First-principles data

LDA run on an α-In2Se3-type monolayer of In2Se3, at -1% biaxial strain, in a form with sixfold metals and the middle anion moved along a lattice vector, on the polar form's lattice (remark: not checked against measurements) finished: relative energy with respect to the polar structure = -44.05 meV per 5-atom cell